First-principles data

formula, symmetry, system, functional, remark, result
reaction Si2H6* → 2 SiH3* on Ni/Si-terminated NiSi(111) precovered with 1.7 CH2CHCH2 per nm², -, in-plane cell area 1.16 nm², rev-vdW-DF2, not checked against measurements; an adsorbed state may be short-lived; it may split as it lands, reaction energy (each species adsorbed separately) -1.37 eV
gaseous SiEt4, -, name: tetraethylsilane, binary-encounter-Bethe (BEB) theory on G0W0 levels//ωB97X-D3(BJ), this method missed its lab check, peak total electron-impact ionization cross section 28.3 Å²
amorphous SiO2 terminated with 2.1 OSiMe3 and 2.1 OH per nm², -, "C atom (in C5H8O2; bonded to 3 H and C; one of 2 alike) of reacted acetylacetone (enol) (turned into C6H11O2 (with CH3 from the slab, on Si)), coverage = 0.69/nm2", r2SCAN ΔSCF on r2SCAN+rVV10 geometries, "its lab check passed, but had no case like this; one small patch, and a learned potential made the glass; the surface is metastable, as it has a lower form; other products may be lower", "core-level C 1s binding energy (from the vacuum level of the adsorbate-free surface, calibrated to one measured line) 289.45 eV"
"Cl-terminated rutile TiO2(110) with terminal and bridging chlorine coverages of 2.6 and 2.6 nm⁻², respectively", -, "etch step *TiCl + *O + HF(g) + H2O(g) → *TiCl-F + *O-H + H2O(g) (HF splitting its H-F bond over TiCl and O, with H2O as the proton's relay), surface area of 1.15 nm² per cell", r2SCAN+rVV10, not checked against measurements; includes the strain of a crowded layer; other bonds change too; sensitive to the slab's thickness, reaction energy (from the separated reactants to the separated products) -1.31 eV
adsorbate-free m-HfO2(001), -, "etch step *HfF2 + HF(g) → *HfF2-F + H (on 1 O), where F is shared with Hf (HF splitting its H-F bond; once the site has reacted with 2 HF), surface area of 1.06 nm² per cell", r2SCAN+rVV10, "the surface is metastable, as it has a lower form", zero-point correction to the adsorption energy before reaction 0.06 eV
elementary reaction SiH3Cl* → SiH2Cl* + H* on the Si-terminated (111) surface of C54-phase TiSi2 at a preadsorbed I coverage of 5.9 nm⁻², -, in-plane cell area 1.36 nm², rev-vdW-DF2, "this method missed its lab check on clean surfaces' barriers; the layer has a lower arrangement that the search missed; the saddle has no imaginary mode on a rigid slab; the surface itself rearranges; the layer rearranges into a higher form than its reference, and a lower one may exist", activation barrier from the adsorbed reactant 0.53 eV
"Si(111), with one H on each top Si atom", -, "etch step (*Si)3SiCl + HF(g) → (*Si)2SiClF + *SiH (HF breaking the Si-Si back bond), 1.15 nm² cell", RPBE//r2SCAN+rVV10, r2SCAN+rVV10 missed its lab check on barriers; other bonds change too, activation barrier (from the adsorbed state) 2.19 eV; transition-state energy (relative to the separated reactants) 2.13 eV; reverse barrier 1.86 eV
surface step HfI4* + H* → HfI3* + HI* on the Hf/N-terminated (100) face of HfN, -, -, rev-vdW-DF2, freeing the products takes more than this barrier; a reactant or product has no intact minimum, Hf-I distance in the transition state (breaking bond) 4.86 Å; I-H distance in the transition state (forming bond) 1.79 Å; magnitude of the transition state's imaginary frequency (rigid slab) 84 cm-1; net Bader charge on the adsorbate in the transition state -0.90 e; zero-point correction to the forward barrier -0.06 eV
hafnium disulphide (HfS2), "P-3m1, trigonal", "1T, (0001)[-1100] shear deformation, relaxed-stress conditions for all other components", rev-vdW-DF2, "the indices depend on the axes' setting, which may be turned 180° about c from the usual one", true shear stress (at 14% shear strain) 0.89 GPa; true shear stress (at 17.5% shear strain) 0.77 GPa
otherwise clean GaN(10-10) surface, -, "reaction GaCl3(g) + NH2* → NH(GaCl2)* + HCl(g) (exchange with a surface group; the two bonds swap partners) at a surface Ga atom, neighbouring N atom carrying H, lateral cell area 1.32 nm²", rev-vdW-DF2//r2SCAN+rVV10, not checked against measurements; the saddle covers only part of the step, activation barrier (from the adsorbed state) 1.73 eV; transition-state energy (relative to the separated reactants) -0.80 eV
H12Si108 model of a-Si:H with 10% H, -, "reaction Si-H + NH3 → Si-NH2 + H2 of one molecule with one Si-H bond, one 1.51 Å bond picked to give a low product, attacked Si with 1 H + 3 Si and leaving H with 1 Si", PBE0-D3(BJ) on r2SCAN+rVV10 geometries, a learned potential made the glass; the highest of 2 saddles, calculated gap of the cell at Γ (at the transition state) 1.98 eV
Rh atom at the Σ3 twist boundary on the (110) plane of bcc Mo, -, one segregated atom for every 0.84 nm² of boundary, r²SCAN, this method missed its lab check, segregation energy from a substitutional site in bulk Mo (negative if bound) (most stable site) -0.51 eV
β2(2×4) reconstruction of otherwise bare GaAs(001), -, "reaction AsH3(g) + Cl* → AsH2* + HCl(g) (exchange with a surface group; the molecule's H atom bonds to the surface group's Cl atom, and the rest of the molecule stays on the surface) at a surface Ga atom at the trench's edge, neighbouring As atom carrying H, lateral cell area 2.55 nm²", transition-state theory on ωB97M-V//r2SCAN+rVV10, not checked against measurements, "log10 of the rate of crossing the barrier in s⁻¹ (from the gas at 1 Torr, per free site, 400 °C) -7.6; log10 of the rate of crossing the barrier in s⁻¹ (from the gas at 1 Torr, per free site, 550 °C) -5.6; log10 of the rate of crossing the barrier in s⁻¹ (from the gas at 1 Torr, per free site, 700 °C) -4.2; log10 of the rate constant of crossing the barrier in s⁻¹ (from the adsorbed state, 400 °C) -2.4; log10 of the rate constant of crossing the barrier in s⁻¹ (from the adsorbed state, 550 °C) 0.4; log10 of the rate constant of crossing the barrier in s⁻¹ (from the adsorbed state, 700 °C) 2.4"
Hf-O cleavage by aqueous HO2⁻ (O-O bond preserved) in a Hf(OH)3-OHf(OH)3 cluster representing HfO2, -, "3 additional explicit waters, etchant concentration 1 mol/L, via initial coordination of the entering group to the metal", B3LYP-D4/C-PCM, "this method missed its lab check; the metal has fewer neighbors than in many solids, so may react far more easily than its film; the metal may hold too few waters; ωB97M-V's barriers on metals are below measured ones; forms with a further bridge, which can be much lower, were left out", Gibbs energy rise at 25 °C (between the two points that set ωB97M-V's barrier) 37.4 kJ/mol
breaking of the germanium–germanium bond in Ge(SiH3)2(OH)-GeH3 (a molecular model of SiGe) by the HF2⁻ ion in water, -, "adduct-free direct pathway, 1 M etchant, 3 added explicit waters", PBE0-D3(BJ)/SMD//B3LYP-D4, this method missed its lab check; the change with temperature is unreliable; ωB97M-V's barriers for Ge and SiGe are far above those from measured etch rates, "log10 of the Eyring rate per bond in s⁻¹ (80 °C, 1 mol/L of etchant) -8.1"
gas-phase dissociation GaCl2(hmds)⁺ → GaCl2 + hmds⁺ (rearranged), -, hmds: bis(trimethylsilyl)amido, ωB97M-V//ωB97X-D3(BJ), not checked against measurements, dissociation energy at 0 K 1.07 eV